Calculated properties

monoclinic potassium hydrogen oxalate in P21/c, #14, (10-2)-oriented surface, terminated by K over HCO3, from the bulk band edges
functional: r2SCAN+rVV10
ionization energy: 6.2 eV

cubic ordered GaAs0.875P0.125 in F-43m, #216, magnesium at the gallium position, reduced coordinates (0.62, 0.62, 0.62), position 16e
functional: DD-RSH-CAM
transition level above valence band (0/-1): 0.03 eV
transition level below conduction band (0/-1): 1.60 eV

hexagonal La2O3 in P-3m1, Sr on La's site
functional: PBE0
transition level above valence band (0/-1): 0.87 eV

CdP2 in I4122, interstitial H, in the growth that favours it most
functional: r2SCAN with HSE06 band edges
remark: further charges may be stable
formation energy with Fermi level in mid gap: 1.18 eV

Nb2CP MAX phase, (10-11)-oriented surface, terminated by P over Nb and C
functional: r2SCAN
work function: 4.3 eV

BaCu2F8 in C2, (20-1) surface, ending in F over F and Cu
functional: r2SCAN
tensile surface stress averaged over directions: 0.8 N/m

perovskite PuCrO3
functional: r2SCAN
volume: 11 Å³/atom

rhombohedral PaH2Cl2 in R-3m, #166
functional: r2SCAN+rVV10
layer work function: 4.69 eV
layer net moment: 1 μB per formula unit
layer thickness between outermost nuclei: 4.04 Å
layer strain when freed: 0.0 %
layer spacing in the crystal: 7.00 Å

rhombohedral strontium magnesium platinum oxide (Sr3MgPtO6) in R-3c, #167, lithium at the magnesium position
functional: r2SCAN with HSE06 band edges
remark: further charges may be stable
emission width at 300 K (electron capture at charge 0): 0.54 eV

Cu2CdSiTe2Se2 in Fmm2, Se vacancy, in the growth that favours it most
functional: r2SCAN+rVV10 with HSE06 band edges
formation energy with Fermi level at valence band top (charge +2): 2.74 eV
formation energy with Fermi level at valence band top (charge 0): 1.99 eV
formation energy with Fermi level at valence band top (charge -2): 3.89 eV
formation energy with Fermi level at valence band top (charge -3): 5.49 eV
formation energy with Fermi level at valence band top (charge -4): 6.99 eV

orthorhombic yttrium cobalt silicide (YCoSi2) in Cmcm, #63, (110)-oriented surface, terminated by Y over Si
functional: r2SCAN
surface energy: 1.6 J/m2

tetragonal intermetallic BaAgSn3 in I4mm, #107, (001)-oriented surface, terminated by Ba over Sn
functional: r2SCAN
work function: 1.9 eV

monoclinic zirconium vanadium sulfide (ZrVS4) in C2/m, #12
functional: r2SCAN+rVV10
volume: 20 Å³/atom

4H-SiC in P63mc, interstitial H next to interstitial O
functional: r2SCAN
transition level above valence band (+1/-1): 1.97 eV

trigonal intermetallic SrMg2Bi2 in P-3m1, #164, magnesium vacancy diffusion, ion charge: 2, path: the easiest
functional: HSE06 on a learned potential's paths
migration barrier: 0.57 eV

monoclinic barium silver scandium selenide (BaAgScSe3) in P21/m, #11, manganese at the scandium position
functional: r2SCAN+rVV10 with HSE06 band edges
transition level above valence band (0/-1): 0.29 eV
transition level below conduction band (0/-1): 1.13 eV